Computed values

- As₂Sb₂Se₃Te₃ [Imm2]: AM05 (remark: doubtful: it includes the strain energy of another functional's geometry) formation energy 0.03 eV/atom
- Y₂SnTe₄ [Cm]: PET-OMat-S (machine-learned potential) formation energy -1.08 eV/atom
- LiScSn2O6 [R3]: SevenNet-0+D3(BJ) (machine-learned potential) formation energy -2.29 eV/atom
- Ca₂N [R3̄m]: optB88-vdW (remark: doubtful: it includes the strain energy of another functional's geometry) formation energy -0.94 eV/atom
- MgSnZn2O4 [Imm2]: mBEEF (remark: doubtful: it includes the strain energy of another functional's geometry) formation energy -1.57 eV/atom
- NbNi4Co [F-43m]: GAM formation energy -0.07 eV/atom
- C₁₀H₅ClS₃ [P1̄]: r2SCAN+D3(BJ) formation energy 0.05 eV/atom
- Mn₂Ag₅Ga [Pbam]: r²SCAN (remark: not the ground state) formation energy 0.03 eV/atom
- InCdSb [R3m]: HSE06 (remark: doubtful: it includes the strain energy of another functional's geometry) formation energy 0.04 eV/atom
- AuInS₂ [P4₂/m]: LDA (remark: doubtful: it relaxed to a cell whose proportions differ from the given one's by over 8%) formation energy -0.32 eV/atom
- Zr2Si5C7 [R3m]: r²SCAN formation energy -0.17 eV/atom
- Ru₆Al₅Pb [Cmmm]: r²SCAN formation energy -0.47 eV/atom